| formula | symmetry | system | method | result |
|---|---|---|---|---|
| ScSbSeTe2 | R3m | sheet, 1 layer | PBE+D3(BJ) | formation energy from the elements -0.67 eV/atom |
| barium silver arsenide BaAg2As2 | I4/mmm | - | PBE+D3(BJ) | DOS within ~0.4 eV of E_F 0.355 states/eV per atom |
| NbWSi4 | C2/m | (100) surface, 16.1 Å film | PET-MAD-S 1.6 (machine-learned potential) | specific surface energy 2.04 J/m² |
| lithium hafnium nitride Li2HfN2 | P-3m1 | (10-11) face, 5.0 Å thin film | PW91 | VBM depth below vacuum 2.54 eV |